Computed values

Formula; Symmetry; Case; Functional; Remark; Result
monoclinic ZrO2; P21/c, #14; Zr-site Hf adjacent to Zr-site Mg, charge -2, atom: Mg with 7 O at 2.02 to 2.52 Å, part of the defect; PBEsol ΔSCF on r²SCAN geometries; "such values missed their lab check, which had only other elements; the frozen core may make Mg's shifts 10 to 20% too large"; core-level Mg 2p binding-energy shift (relative to Mg on Zr's site at charge -2) 0.02 eV
gallium phosphide GaP; -; Ga-site Mg adjacent to a P vacancy, charge -2, atom: Mg with 3 P at 2.52 to 2.62 Å and 1 Ga at 2.87 Å, part of the defect; PBEsol ΔSCF on r²SCAN geometries; "such values missed their lab check, which had only other elements; one k-point can split like atoms by about 0.3 eV; the frozen core may make Mg's shifts 10 to 20% too large"; core-level Mg 2p binding-energy shift (relative to Mg on Ga's site at charge -1) 0.47 eV